Computed values

When monoclinic GePb$_2$C$_3$ [C2/m, #12] is calculated with DFT (PBEsol), the near-Fermi-level density of states (DOS, window half-width ≈ 0.4 eV) is 0.351 states/eV per atom. When cubic Ti (titanium) [Im$\bar{3}$m, #229] is calculated with EAM (force field) (remark: doubtful: the cell is unstable against strain in DFT), the Voigt–Reuss–Hill shear modulus is 30.45 GPa and the VRH-averaged elastic modulus E is 83.81 GPa. Measurements on it find a shear modulus of 15.3 GPa (β (bcc), 1273 K, average computed from measured single-crystal constants). Measurements on Ti (P63/mmc) find a Young's modulus of 105 GPa (293 K).